Simulation summary

tetragonal Na2NbPN4 (I-4) by HSE06 hybrid DFT -> calculated E_gap 3.59 eV